MgCo4Ge [#187] by SevenNet-l3i5 (machine-learned potential) -> formation enthalpy 0.02 eV per atom
PbNiRbF7 [#63] by DFT-r2SCAN -> magnetization M 0.00 μB per atom